PBEsol run on orthorhombic Sr2BeP2 (space group Cmc21, orthorhombic) (remark: without LO-TO splitting) finished: ω_max(Γ) = 565 cm^-1
SevenNet-l3i5 (machine-learned potential) run on rhombohedral Cs3K2AgSb2 (space group R-3m, rhombohedral) (remark: without LO-TO splitting) finished: ω_max(Γ) = 161 cm^-1
PET-MAD-S 1.6 (machine-learned potential) run on rhombohedral GaBiTe2 (space group R-3m, rhombohedral) (remark: without LO-TO splitting) finished: ω_max(Γ) = 116 cm^-1
PET-OMAD-S (machine-learned potential) run on tetragonal ordered CuS0.5Te0.5 (space group I-42d, tetragonal) (remark: without LO-TO splitting) finished: ω_max(Γ) = 324 cm^-1
MACE-MPA-0 (machine-learned potential) run on tetragonal NiAsO4 (space group I41md, tetragonal) (remark: without LO-TO splitting) finished: ω_max(Γ) = 709 cm^-1
PET-OMAD-S (machine-learned potential) run on trigonal HfTaNb (space group P3m1, trigonal) (remark: without LO-TO splitting) finished: ω_max(Γ) = 147 cm^-1
vdW-DF-cx run on SrZnO2 (space group R-3m) (remark: without LO-TO splitting) finished: ω_max(Γ) = 748 cm^-1
PET-OMAD-S (machine-learned potential) run on hexagonal SrAu2Ga (space group P63/mmc, hexagonal) (remark: without LO-TO splitting) finished: ω_max(Γ) = 156 cm^-1